| Formula | Symmetry | Theory | Volumetric mass density [g cm⁻³] | Average nearest-neighbor distance ⟨d_NN⟩ [Å] | a [Å] | Mean Ag-site bond distance (CN = 8) [Å] |
|---|---|---|---|---|---|---|
| AgPdAl2 | Fm-3m | r²SCAN | 7.418 | 2.692 | 6.216 | 2.692 |